- amorphous InGaZnO4 of low density (5.53 g/cm³), Zn atom (bonded to 4 O; 3.67 Å from the defect) at an O vacancy holding one H (charge -1; as H on metal; the missing O was bonded to 3 In and 1 Zn; nearest metals In at 1.7 Å, Zn at 2.0 Å, In at 2.5 Å, In at 2.7 Å and In at 2.8 Å): LAK on r²SCAN geometries (remark: such values missed their lab check; a learned potential made the glass; it may ionize in a larger cell; metals trap two of the electrons, and in HSE06 such forms are almost never as stable as charge +1) ⁶⁷Zn quadrupole coupling constant (C_Q) 23.9 MHz